Simulation summary

| Compound | Symmetry | System | Theory | Net spin on the atom (in its Voronoi cell) [electrons] |
|---|---|---|---|---|
| monoclinic HfO2 | P21/c | W on Hf's site next to interstitial O, charge -1, spin 1/2, about C1 symmetry, nucleus: O with 1 W at 2.05 Å, 2 Hf at 2.06 to 2.09 Å and 1 O at 2.33 Å, 2.05 Å from the atom with the most spin | r2SCAN on HSE06 geometries | 0.019 |